{"compound": "w-BN", "system": "-3% uniaxial strain along [0001]", "method": "PBEsol+D3(BJ)", "electron band mass [m_0]": 0.40}
{"compound": "MgCuSSe", "space_group": "Pmm2", "method": "GGA-PBE", "calculated energy gap [eV]": 0.00}
{"compound": "In1 Li1 O8 W2", "space_group": "No. 15", "system": "+4.5% shear strain between [100] and [010]", "method": "GGA-PBEsol", "calculated energy gap [eV]": 3.09}
{"compound": "MgCd2CuO4", "space_group": "P3m1", "method": "PBEsol+U", "calculated energy gap [eV]": 0.00}
{"compound": "RuCo2Si6", "space_group": "P-3m1", "method": "MACE-MPA-0 (machine-learned potential)", "atomic volume [A^3/atom]": 13.7}
{"compound": "B1 In1 P1 Sb1", "space_group": "No. 25", "method": "GGA-PBEsol", "enthalpy of formation [eV atom⁻¹]": 0.18}
{"compound": "Ge1 N4 Si2", "space_group": "No. 160", "system": "+1.5% uniaxial strain along [0001]", "method": "GGA-PBE", "mean transverse strain ε_trans [%]": -0.152}
{"compound": "Ni6 O8 Pb1", "space_group": "No. 87", "method": "r²SCAN", "total magnetic moment per atom [μ_B/atom]": 0.00}
{"compound": "KSrZrNbO6", "space_group": "P4/nmm", "system": "+2.25% biaxial strain in the (001) plane", "method": "GGA-PBEsol", "avg. in-plane stress (+ = tension) [GPa]": 8.210}
{"compound": "Hf3 S8 Zr1", "space_group": "No. 12", "system": "+3% uniaxial strain along [001]", "method": "rev-vdW-DF2", "calculated min. direct gap [eV]": 0.863}
{"compound": "Cd1 Ga2 O6 Sn1", "space_group": "No. 187", "method": "GGA-PBEsol", "enthalpy of formation [eV atom⁻¹]": -1.27}
{"compound": "TaSiC2", "space_group": "P3m1", "method": "GGA-PBEsol", "density [g/cm³]": 7.935, "mean nearest-neighbour distance [Å]": 1.956, "unit-cell parameter a [Å]": 3.195, "c [Å]": 5.516, "mean distance between the tantalum site and the 4 closest atoms [Å]": 2.075}